Computed values

compound	system	functional	remark	result
(101) face of α-cristobalite (SiO2) bearing 4.9 single silanols (≡Si–OH) per square nanometre	reaction O-H* + Si(OMe)4 + MeNH2 → O-Si(OMe)3* + MeOH + MeNH2 (first ligand exchange), 1.63 nm² surface cell	transition-state theory on HSE06-D3(BJ)//r²SCAN+rVV10	r2SCAN+rVV10 missed its lab check on barriers; the products lie above the transition state	log10 of the rate constant (s⁻¹) for reaction from the adsorbed state at 100 °C 4.6; log10 of the rate constant (s⁻¹) for reaction from the adsorbed state at 200 °C 6.1; log10 of the rate constant (s⁻¹) for reaction from the adsorbed state at 300 °C 7.1; log10 of the rate constant (s⁻¹) for reaction from the adsorbed state at 400 °C 7.8
β-Si3N4(0001) with 6.0 F and 6.0 NH per nm²	etch step (*N)SiF3 + HF(g) + H2O(g) → *NH + H2O(g) + SiF4(g) (HF breaking the last Si-N back bond, with H2O as the proton's relay; once the site has reacted with 2 HF), 1.50 nm² cell	transition-state theory on HSE06-D3(BJ)//r²SCAN+rVV10 with a ωB97M-V cluster correction	r2SCAN+rVV10 missed its lab check on barriers	log10 of the rate constant in s⁻¹ for reaction from the adsorbed state at 25 °C -11.6; log10 of the rate constant in s⁻¹ for reaction from the adsorbed state at 250 °C -2.2; log10 of the rate constant in s⁻¹ for reaction from the adsorbed state at 600 °C 2.7